Calculated properties

When WMo2VTe8 in Pm is calculated with r²SCAN+D3(BJ), the N(E) within ~0.4 eV of EF is 0.348 states/eV per atom.
We ran GGA-PBEsol on orthorhombic YBa2Cu3O7 and found that its N(E) within ~0.4 eV of EF is 0.322 states/eV per atom.